{"formula": "CsCl-type lanthanum antimonide", "measured": "LaSb (NaCl type, Fm-3m): formation enthalpy = -70.8 kcal/mol, or -1.54 eV/atom", "xc": "r2SCAN meta-GGA", "heat of formation [eV per atom]": -1.21}
{"formula": "C12H8AgN5O3", "sg": "C2, No. 5", "xc": "DFT-LDA", "remark": "doubtful: it includes the strain energy of another functional's geometry", "heat of formation [eV per atom]": 0.01}
{"formula": "Ag2CeN2", "sg": "P-3m1, No. 164", "xc": "DFT (PBEsol)", "heat of formation [eV per atom]": -0.30}
{"formula": "Sn6Se5Te", "sg": "P-3m1, No. 164", "xc": "vdW-DF-C09", "remark": "doubtful: it includes the strain energy of another functional's geometry", "heat of formation [eV per atom]": -0.50}
{"formula": "Ta2CrPd9", "sg": "P4/mmm, No. 123", "xc": "SevenNet-l3i5 (machine-learned potential)", "heat of formation [eV per atom]": -0.35}
{"formula": "CdSbI", "sg": "P2_1/m, No. 11", "xc": "r2SCAN+D3(BJ)", "remark": "doubtful", "heat of formation [eV per atom]": -0.48}
{"formula": "Ba2MgN6Ge6O6", "sg": "R-3, No. 148", "xc": "r2SCAN meta-GGA", "heat of formation [eV per atom]": -1.17}
{"formula": "Be2Si", "sg": "Fm-3m", "xc": "TM", "heat of formation [eV per atom]": 0.25}
{"formula": "mitrofanovite Pt3Te4", "xc": "DFT-LDA", "remark": "doubtful: it includes the strain energy of another functional's geometry", "heat of formation [eV per atom]": -0.27}
{"formula": "MgCdCu4P4", "sg": "C2/m, No. 12", "xc": "r2SCAN meta-GGA", "heat of formation [eV per atom]": -0.13}
{"formula": "V3Pd2Pt", "sg": "P4/mmm, No. 123", "xc": "r2SCAN meta-GGA", "heat of formation [eV per atom]": -0.33}
{"formula": "Be2SeS", "sg": "P-4m2, No. 115", "xc": "SCAN+rVV10", "heat of formation [eV per atom]": -1.11}
{"formula": "AgGa2S3I", "sg": "Cm, No. 8", "xc": "DFT-LDA", "remark": "doubtful: it includes the strain energy of another functional's geometry", "heat of formation [eV per atom]": -0.64}
{"formula": "BaCu2Si", "sg": "P6_3/mmc, No. 194", "xc": "DFT (PBEsol)", "heat of formation [eV per atom]": -0.29}
{"formula": "MnPtPd2", "sg": "P4/mmm", "xc": "DFT-LDA", "heat of formation [eV per atom]": -0.16}
{"formula": "NbGeAs", "sg": "P4/nmm, No. 129", "xc": "LAK", "heat of formation [eV per atom]": -0.41}
{"formula": "In2Ga2PSb3", "sg": "P3m1, No. 156", "xc": "r2SCAN meta-GGA", "heat of formation [eV per atom]": -0.17}
{"formula": "ZnIn3AsSe4", "sg": "P1, No. 1", "xc": "DFT (PBEsol)", "heat of formation [eV per atom]": -0.48}
{"formula": "Pb2Zn2Se3Te", "sg": "C2, No. 5", "xc": "DFT (PBEsol)", "heat of formation [eV per atom]": -0.38}
{"formula": "Cu5Co7", "sg": "P3m1", "xc": "r2SCAN meta-GGA", "heat of formation [eV per atom]": 0.07}
{"formula": "Ta3Al4", "sg": "I4/mmm, No. 139", "xc": "PET-OMAD-S (machine-learned potential)", "heat of formation [eV per atom]": -0.08}
{"formula": "Ag2SiS3", "sg": "Cmc2_1, No. 36", "xc": "PBEsol+D3(BJ)", "remark": "doubtful: it includes the strain energy of another functional's geometry", "heat of formation [eV per atom]": -0.39}
{"formula": "Hf2Zr2CrN5", "sg": "Immm", "case": "spins ferromagnetic", "xc": "DFT-LDA", "remark": "doubtful: it includes the strain energy of another functional's geometry", "heat of formation [eV per atom]": -1.78}
{"formula": "Ba4Sn2Sb5", "sg": "P2/m, No. 10", "xc": "r2SCAN meta-GGA", "heat of formation [eV per atom]": -0.85}